DFT results

1. GeSi5 (#156): DFT-PBE lattice constant a 3.897 Å, lattice constant c 9.537 Å
2. ZrOS (P213): DFT-PBEsol lattice constant a 5.677 Å; vs lab value: a = 5.7 Å (cubic)
3. ZrMoS4 (#187): r2SCAN+D3(BJ) lattice constant a 3.361 Å, lattice constant c 12.28 Å
4. Hg5In2Te8 (#119), Tl atom occupying a Hg lattice site (TlHg) (site 1 of 2), 1 of 10 replaced: DFT-PBEsol lattice constant a 9.212 Å, lattice constant c 12.40 Å, mean distance from the doped site to its 4 nearest neighbours 2.956 Å, change in volume per atom 1.453 %
5. ordered K0.4Na0.6Br (#139): DFT (r2SCAN) lattice constant a 4.453 Å, lattice constant c 30.85 Å
6. ordered Ge0.4Si0.6 (#12), Ga atom occupying a Si lattice site (GaSi) (next to 4 Ge), 1 of 18 replaced: DFT-PBEsol lattice constant a 6.771 Å, lattice constant b 3.911 Å, lattice constant c 16.08 Å, mean distance from the doped site to its 4 nearest neighbours 2.420 Å, change in volume per atom 0.384 %
7. Mo2S2SeTe (#156), P atom occupying a S lattice site (PS) (site 2 of 2), 1 of 8 replaced: PBE+D3(BJ) lattice constant a 3.274 Å, lattice constant c 12.50 Å, mean distance from the doped site to its 3 nearest neighbours 2.421 Å, change in volume per atom -0.662 %
8. ordered Si1.5Ge0.5C (#4), As atom occupying a C lattice site (AsC) (site 1 of 2), 1 of 8 replaced: DFT-PBE lattice constant a 3.382 Å, lattice constant b 5.664 Å, lattice constant c 9.134 Å, mean distance from the doped site to its 4 nearest neighbours 2.337 Å, change in volume per atom 7.108 %
9. In2Ga4As5Sb (Cm), Mg substituting for In (next to 4 As), 16.7% Mg: DFT-PBEsol lattice constant a 15.45 Å, lattice constant b 4.047 Å, lattice constant c 10.04 Å, mean distance from the doped site to its 4 nearest neighbours 2.572 Å, change in volume per atom -0.915 %
10. FeNbO4 (#22), Co atom occupying a Fe lattice site (CoFe), 1 of 6 replaced: DFT-PBEsol lattice constant a 5.413 Å, lattice constant b 5.415 Å, lattice constant c 9.866 Å, mean distance from the doped site to its 6 nearest neighbours 2.008 Å, change in volume per atom -0.544 %
11. ordered Ge2.5Sn0.5N4 (#6): DFT-PBE lattice constant a 8.198 Å, lattice constant b 3.170 Å, lattice constant c 8.284 Å
12. LiCa2Mg (#225): DFT-PBE lattice constant a 7.953 Å